DFT results

Ga3P2As (#156) by DFT (PBEsol) (remark: doubtful) => CBM effective mass 0.09 m_0
GeSi7C8 (P3m1) by DFT (PBE) => CBM effective mass 0.35 m_0
rutile (titanium dioxide), ε_[001] = -1.6%, uniaxial by GFN1-xTB (tight binding) => CBM effective mass 1.13 m_0 [experimental value: unstrained TiO2 (anatase, I41/amd): electron mass 1 m_e (single crystal)]
SbFeO3 (#99) by DFT (PBE) (remark: not the ground state; doubtful) => CBM effective mass 1.46 m_0
Na2YTe2F (#65) by DFT (PBE) => CBM effective mass 0.36 m_0
ordered Cs0.5Na0.5F (#166), +0.5% (0001) biaxial strain by DFT (PBE) => CBM effective mass 0.44 m_0
MgCdZn2O4 (#6), +4.5% shear, axes [100] and [010] by DFT (PBEsol) => CBM effective mass 0.16 m_0
B2NP (#187), under 1.5 GPa pressure by rev-vdW-DF2 => CBM effective mass 0.11 m_0
GaB3N2As2 (#25), under 4 GPa pressure by GLLB-SC => CBM effective mass 0.43 m_0
Cs2CdF2Cl2 (P4/mmm) by r2SCAN+D3(BJ) => CBM effective mass 0.48 m_0
La2BiAlO6 (C2/m) by DFT (r2SCAN) => CBM effective mass 1.10 m_0
cassiterite (tin dioxide) by DFT (LDA) => CBM effective mass 0.18 m_0 [experimental value: electron mass 0.3 m_e (density-of-states)]
NaLaZr2O6 (Pmma), Pmma order with 67% unlike pairs by DFT (PBE) (remark: doubtful) => CBM effective mass 0.77 m_0
SnSiSe4 (I-4) by DFT (r2SCAN) => CBM effective mass 0.81 m_0
ordered Ga0.5Al0.5N (#8) by DFT (PBE) => CBM effective mass 0.23 m_0
GeBi4Te7 (#164) by DFT (LDA) => CBM effective mass 0.11 m_0 [experimental value: electron mass 0.27 m_e (conductivity mass, strongly degenerate n-type, reflectivity)]
rock-salt KBr (Fm-3m), at 3 GPa by DFT (r2SCAN) => CBM effective mass 0.37 m_0 [experimental value: KBr (Fm-3m) at ambient pressure: electron mass 0.7 m_e (polaron, cyclotron resonance)]
Cs6OBr4 (#167), biaxially strained by -2.25% in the (10-10) plane, cell otherwise fixed by DFT (PBEsol) => CBM effective mass 0.35 m_0
ordered Cd0.25Zn0.75O (#38) by DFT (PBE) (remark: doubtful: the gap is so narrow that the bands may be inverted) => CBM effective mass 0.06 m_0
lithium phosphate (Li3PO4) (#62), -1% (001) biaxial strain by DFT (PBEsol) => CBM effective mass 0.62 m_0
In5AlP6 (P-4m2) by DFT (PBEsol) => CBM effective mass 0.08 m_0
TiGeSiO6 (#3), ε_[001] = -2.4%, uniaxial by DFT (PBEsol) => CBM effective mass 3.00 m_0
In2AlN3 (#71) by DFT (r2SCAN) => CBM effective mass 0.15 m_0
Ba3Ti2O7 (#42), -1% (001) biaxial strain by DFT (PBE) => CBM effective mass 0.81 m_0
tantalum pentoxide (Ta2O5) (#59), ε_[010] = -1.5%, uniaxial by DFT (PBE) => CBM effective mass 0.48 m_0
ordered Sc0.5In0.5N (#166), ε_[0001] = -1.5%, uniaxial by DFT (r2SCAN) => CBM effective mass 0.75 m_0
NbVO5 (Cm), -1.2% biaxial strain in the (001) plane by DFT (PBEsol) => CBM effective mass 1.35 m_0
YInAlGaO6 (#146), +0.5% (0001) biaxial strain by DFT (r2SCAN) => CBM effective mass 0.35 m_0
Pb6SSe4Te (#187) by DFT (PBE) => CBM effective mass 0.25 m_0
ordered AlP0.2As0.8 (#119), at the lattice parameters of Ga5PAs4 by DFT (PBEsol) (remark: doubtful) => CBM effective mass 0.32 m_0
rhombohedral barium titanate (#160) by DFT (PBEsol) (remark: doubtful) => CBM effective mass 0.91 m_0 [experimental value: BaTiO3 (P4mm): electron mass 6.5 m_e (n-type)]
ThHf2O6 (#162) by DFT (PBEsol) (remark: doubtful: two programs disagree under PBEsol) => CBM effective mass 2.09 m_0